[HSE06-D3(BJ)//r2SCAN+rVV10 with a ωB97M-V cluster correction] amorphous SiO2 with 4.1 × 10¹⁴ OH groups/cm², reaction O-H* + O-GeBr3* → (O)2GeBr2* + HBr (later ligand exchange; following O-H* + GeBr4 → O-GeBr3* + HBr; the grafted Ge is bonded to one O of the surface), 1.45 nm² cell (remark: r2SCAN+rVV10 missed its lab check on barriers; one patch of a glass that a learned potential made): barrier height ΔE‡ = 1.43 eV, ΔE‡_rev (adsorbed products → TS) = 0.68 eV
[RPBE//r2SCAN+rVV10] clean silicon (001) surface with the 2×1 reconstruction, reaction B(CH3)3(g) → B(CH3)2* + CH3* (dissociative adsorption; the two halves go to the two atoms of one dimer) at whichever two nearby dimer atoms give the lowest path (bare Si and bare Si), 2.36 nm² cell (remark: r2SCAN+rVV10 missed its lab check on barriers): transition-state energy above the adsorbed reactants = 0.28 eV, transition state energy ETS referenced to the non-interacting reactants = 0.39 eV, backward energy barrier = 1.72 eV, effective activation barrier E_eff (maximum height of any state above any preceding state) = 0.39 eV
[HSE06-D3(BJ)//r2SCAN+rVV10] β-phase Si3N4(0001) with mixed surface termination, 6.0 NH2 plus 6.0 NH per nm², etch step (*N)2GeF2 + HF(g) → (*N)GeF3···*NH (HF adding across the Ge-N back bond; once the site has reacted with 1 HF; Ge in place of the reacting Si atom; the site also has a dative bond to *NH2), 1.50 nm² cell (remark: r2SCAN+rVV10 missed its lab check on barriers): ΔE‡ relative to the adsorbed state = 0.85 eV, apparent activation barrier relative to the separated reactants = -0.01 eV, energy barrier for the back reaction = 0.43 eV
[RPBE//r2SCAN+rVV10] otherwise unpassivated AlSb(110) surface, reaction C2H5* + H* → C2H6(g) (recombinative desorption) at two bonded surface atoms (Al-C2H5 and Sb-H), 1.61 nm² cell (remark: r2SCAN+rVV10 missed its lab check on barriers): forward reaction barrier, Ea,fwd = 1.10 eV, ΔE‡_rev (adsorbed products) = 1.60 eV
[HSE06-D3(BJ)//r2SCAN+rVV10] MgF2(110), ligand transfer F* + HBr → Br* + HF, which hands Br to a top Mg atom (originally bonded to 5 F), 1.58 nm² cell (remark: r2SCAN+rVV10 missed its lab check on barriers; no saddle was found; the ligand ends on another atom): ΔE‡ relative to the adsorbed state = 1.04 eV
[HSE06-D3(BJ)//r2SCAN+rVV10] wurtzite ZnO(0001) with a bridging hydroxyl coverage of 5.6 OH/nm², reaction O-In(NMe2)2* + H2O → O-In(NMe2)(OH)* + HNMe2 (co-reactant's ligand exchange; following O-H* + In(NMe2)3 → O-In(NMe2)2* + HNMe2; the grafted In is bonded to one O and one OH of the surface), 1.08 nm² cell (remark: r2SCAN+rVV10 missed its lab check on barriers; a barrierless path may exist; the polar slab has an unscreened field; the reference surface relaxed to a lower form): kinetic barrier, largest minimum-to-TS energy rise = 0.18 eV, relative energy of the transition state (zero = separated reactants) = -0.98 eV, reverse barrier from an intermediate = 0.25 eV, overall barrier height, largest energy difference between any state and a later, higher one, counting desorption = 1.51 eV
[RPBE//r2SCAN+rVV10] Si0.5Ge0.5(100) (2×1) reconstruction with one F on each atom of the dimers, etch step (*Ge)2(*SiF)GeF + HF(g) → (*Ge)2GeF2 + *SiHF (HF breaking the Ge-Si dimer bond), 1.22 nm² cell (remark: r2SCAN+rVV10 missed its lab check on barriers; one random arrangement of the alloy): ΔE‡ relative to the adsorbed state = 1.56 eV
[r2SCAN+rVV10] unterminated amorphous InGaZnO4, reaction AlMe2(OiPr) → AlMe(OiPr)* + Me* (dissociative adsorption), 1.16 nm² cell (remark: this method missed its lab check on barriers; a lower path may exist; one patch of a glass that a learned potential made): transition-state energy above the adsorbed reactants = 0.34 eV, transition state energy ETS referenced to the non-interacting reactants = -3.09 eV, backward energy barrier = 0.11 eV